AlRu2Sc3(110) surface (P4/mmm), 6.9 Å thin film
functional: r2SCAN meta-GGA
DOS near EF (about ±0.2 eV): 0.780 states/eV per atom

Sn2Ni3CuAu(010) surface (Cm), 5.9 Å thin film
functional: HSE06 hybrid DFT
remark: doubtful: it includes the strain energy of another functional's geometry
surface energy σ: 1.07 J/m^2

CsIF6 (cesium hexafluoroiodate(V)) (R-3), (11-20) surface, 12.2 Å thin film
functional: HISS
ionization potential: 8.86 eV

Bi2AgSe3Cl(010) surface (P21/m), 8.2 Å thin film
functional: HSE06 hybrid DFT
electron affinity (EA): 4.09 eV

BaPd6Sb4 (P-6m2), neutral Sb-on-Pd antisite (6-fold site), 33-atom cell, from the pure elements
functional: HSE06 hybrid DFT
remark: doubtful: it includes the strain energy of another functional's geometry
formation energy: 1.61 eV

h-Al2Ti, vanadium atom occupying a Ti lattice site, 1 out of 12
functional: r2SCAN meta-GGA
substitutional energy: 0.65 eV

ζ-niobium pentoxide, Y_Nb center, 12.5% Y doping
functional: mBEEF
remark: doubtful: the cells may be in different spin or electronic states, so their differences needn't come from the stated change
theoretical energy gap between occupied and unoccupied states: 0.000 eV

Pb3O4 (red lead) (Pbam), (100) surface, 13.6 Å thin film
functional: DFT-LDA
ionization potential: 6.55 eV